First-principles data

heavily yttrium-doped ZnO (P63mc, 2.78% of the zinc replaced, 1.2×10²¹ dopant atoms/cm³), periodic array of neutral dopants, at the undoped r2SCAN lattice, site symmetry 3m
functional: r2SCAN
remark: not checked against measurements
average distance from Y to its nearest neighbors: 2.129 angstrom
shortest Y nearest-neighbor distance: 2.121 angstrom
max. Y NN distance: 2.153 angstrom
displacement Δr of Y relative to the host lattice site: 0.08 angstrom
average first-nearest-neighbor (1NN) distance at the host site prior to substitution: 1.973 angstrom